Computed values

1. NbPtZn (P-6m2): PET-MAD-S 1.6 (machine-learned potential) stiffness matrix element C44 55.33 GPa, isotropic Poisson ratio (VRH) 0.301, longitudinal sound velocity vl (polycrystalline) 4.882 km/s, aggregate shear-wave velocity VS 2.605 km/s, Debye characteristic temperature from elastic data 347.7 K
2. rhombohedral Pb3Se2SnTe2 (R3m): r2SCAN+rVV10 (remark: doubtful) direction-averaged hole mass mh (harmonic mean) 0.099 mₑ